gaseous SnCl4 (name: tin tetrachloride) was studied in r2SCAN-D4//ωB97X-D3(BJ) (remark: not checked against measurements), where its vertical ionization potential equals 11.23 eV, its first adiabatic ionization energy equals 11.00 eV, its EA_vert equals 1.37 eV, its EA (adiabatic) equals 2.59 eV and its vertical detachment energy of the anion equals 3.67 eV.

Within PBE0-D3(BJ)//ωB97X-D3(BJ), gaseous GaF (name: gallium monofluoride) is found to have a vertical ionization potential of 10.56 eV.

Within ωB97M-V//ωB97X-D3(BJ), gaseous SnF2 (name: tin difluoride) (remark: not checked against measurements) is found to have a vertical ionization potential of 11.29 eV, a first adiabatic ionization energy of 11.05 eV, an EA_vert of 0.92 eV, an EA (adiabatic) of 1.07 eV and a vertical detachment energy of the anion of 1.18 eV.

gaseous Rh(Me-amd)(cod) (name: (1,5-cyclooctadiene)(N,N'-dimethylacetamidinato)rhodium) was studied in B2GP-PLYP-D3(BJ)//ωB97X-D3(BJ) (remark: not checked against measurements), where its vertical ionization potential equals 7.07 eV and its first adiabatic ionization energy equals 6.84 eV.